Calculated properties

1. germanium, substitutional cobalt impurity (Co_Ge), at the measured lattice, charge -2, spin 3/2, about Td symmetry, nucleus: Co with 4 Ge at 2.35 to 2.36 Å, part of the defect and with the most spin: PBEsol on HSE06 geometries (remark: not checked against measurements) quadrupole coupling eQVzz/h of ⁵⁹Co 0.00 MHz